[DFT (PBEsol)] Mn₃Ni₃AsP₂ [P6̄]: formation energy = -0.52 eV per atom